When the reaction O-H* + ZrCp(NMe2)3 → O-Zr(C5H5)(NMe2)2* + HNMe2 (ZrCp(NMe2)3 = (cyclopentadienyl)tris(dimethylamido)zirconium) at a full inhibitor layer of butanethiol (bound by BuSH + OH* → C4H9S* + H2O; 3.3 per nm²), less one molecule per cell, on amorphous HfO₂ with 6.7 OH/nm² (supercell area 1.19 nm², p_gas = 10 Pa) is calculated with transition-state theory on rev-vdW-DF2//r2SCAN+rVV10 (remark: not checked against measurements; an unconfirmed saddle; one patch of a glass that a learned potential made; the separated products may be too high; with estimated vibrations), the log₁₀ of the net reaction rate per surface site (s⁻¹) at 150 °C, side reactions ignored is 0.2, the log₁₀ of the net reaction rate per surface site (s⁻¹) at 250 °C, side reactions ignored is -0.8 and the log₁₀ of the net reaction rate per surface site (s⁻¹) at 350 °C, side reactions ignored is -1.4.